First-principles data

NiTe2 in R-3m by HSE06 → DOS near EF (about ±0.2 eV) 0.436 states/eV per atom, ⟨vF⟩ 5.504 10⁵ m/s
Mn3FeZn2Al2 in Fmmm by MACE-MPA-0 (machine-learned potential) → bulk modulus K 123 GPa
Al5Sb3As2 in C2 by MACE-MPA-0+D3(BJ) (machine-learned potential) → Hill shear modulus 28.37 GPa, Young's modulus (Voigt–Reuss–Hill average) 74.67 GPa, polycrystalline Poisson's ratio ν (Hill average) 0.316, hardness (Vickers, empirical estimate) 4.284 GPa, longitudinal acoustic velocity (polycrystalline average) 5.048 km s⁻¹, polycrystalline shear wave velocity 2.619 km s⁻¹
Pt2AgAuGa4 in Pm, +2% biaxial strain in the (010) plane, other dimensions held by r²SCAN → mean distance to the closest neighbouring atom 2.556 angstrom, d_min(Pt–first shell) 2.498 angstrom, longest center-to-vertex distance in the Pt coordination polyhedron 2.631 angstrom
PdPt4Ni3 in I4/mmm by EAM (force field) → lowest Γ-point phonon frequency excluding acoustic modes (imaginary reported as negative) 78.02 1/cm
FeSCl7 in P1 by rev-vdW-DF2 → volume per atom 26 A^3/atom
Ba3Sr3Zn2CdGa3 in Imm2 by PET-OMAD-S (machine-learned potential) → volume per atom 31 A^3/atom
CrNi2Al3 in P4/mmm, -1% biaxial strain in the (001) plane by MACE-MPA-0 (machine-learned potential) (remark: not the ground state) → volume per atom 13 A^3/atom
PbS in Pm-3m by LDA → theoretical energy gap 0.0 eV; vs measured: PbS (rock salt): band gap 0.4 eV (end member of PbS-SrS alloy series)
Au2Pb3 in P63/mmc by HSE06 (remark: without LO-TO splitting) → highest-frequency Γ mode without LO–TO splitting 103 1/cm
LaAuTe2 in Pc by GGA-PBEsol → volume per atom 36 A^3/atom
ScWN3 in C2/m by GGA-PBEsol (remark: doubtful: the gap is so narrow that the bands may be inverted) → CBM effective mass 0.41 m_0